Computed values

elemental silicon [Fd-3m], substitutional Pb on the Si site at the (111) extrinsic stacking fault, charge state 0 by HSE06 on r2SCAN geometries (VASP) (remark: not checked against measurements) => E<sub>seg</sub> at the site nearest the fault plane, negative for binding -0.004 eV, minimum segregation energy among sites near the fault, negative if attractive -0.068 eV